Computed values

formula	system	theory	remark	²⁷Al CQ [MHz]	net spin within the atom's Voronoi cell [electrons]
AlN	O(N)–Zr(Al), charge 0, spin 1, about Cs symmetry, nucleus: Al with 4 N at 1.87 to 1.91 Å, 2.9 Å from the atom with the most spin, mean of 2 alike	PBEsol on HSE06 geometries	the ground state is unsure	-2.50	0.053
theta-Al₂O₃	N(O)–V(Al), charge -3, spin 1/2, on the Al site with 4 O at a mean 1.77 Å and the O site with 3 Al at a mean 1.83 Å, about Cs symmetry, nucleus: Al with 4 O at 1.75 to 1.78 Å, 4.25 Å from the atom with the most spin	PBEsol on HSE06 geometries	-	5.03	0.003